First-principles data

crystal, symmetry, method, heat of formation [eV per atom]
Ca2NiSi, R3m, r²SCAN, -0.46